formula & space group & method & result \\
\hline
Ta₈Mn₇In₅ intermetallic & Pmmm & r²SCAN & cell volume per atom 17.1 Å³ per atom \\
Cr₃Al₂Ge (chromium aluminum germanide) & P3̄m1 & r²SCAN & crystal density 5.28 g/cm3; signed distance to the hull of all other phases (positive above) 92 meV/atom; cohesion energy 3.66 eV per atom; total DOS at the Fermi energy 0.42 per eV per atom \\
NiMo₂O₇ (nickel molybdenum oxide) & Pa3̄ & r2SCAN+U+rVV10 & max. atomic moment 1.70 μ_B; μ_0M_s 0.00 T; energy by which FM order is favored over the best competing order -6 meV per magnetic atom \\
CuSi₃ (copper silicide) & Cmmm & r²SCAN & cell volume per atom 17.6 Å³ per atom \\